First-principles data

| Compound | Case | Theory | Remark | Result |
|---|---|---|---|---|
| interstitial H near the interface of ZrO2/SiO2 on Si(001) | 0.7 Å into the amorphous SiO2 from interface 2, the first interface of SiO2 with ZrO2, bonded to 1 O at charge +1, bonded to 1 Zr at charge -1 | HSE06 | one site in one model | net spin moment (charge state +1) 0.00 μB; length of the H atom's shortest bond, to O (charge state +1) 0.961 Å; intrinsic atomic orbital (IAO) charge of the H atom (charge state +1) 0.43 e |
| short-circuited Rh(001)/PbZr0.5Ti0.5O3(001)/Rh(001) capacitor with a tetragonal P4mm film | 16 cation planes thick, ending in (Zr,Ti)O2 below and PbO above, ordered alloy, fcc Rh strained to fit the film, single domain, polarized toward the top interface, planes counted from the interface that the polarization points away from | r2SCAN+rVV10 | not checked against measurements; the electrode is strained by up to 6.0% | out-of-plane polar cation-anion offset in cation plane 7 0.35 Å; out-of-plane polar cation-anion offset in cation plane 8 0.47 Å; out-of-plane polar cation-anion offset in cation plane 9 0.35 Å; out-of-plane polar cation-anion offset in cation plane 10 0.47 Å; out-of-plane polar cation-anion offset in cation plane 11 0.35 Å; out-of-plane polar cation-anion offset in cation plane 12 0.47 Å |